formula  symmetry  functional  volume [Å³/atom]
hexagonal Zr2PbB2  P-6m2  GGA-PBEsol  15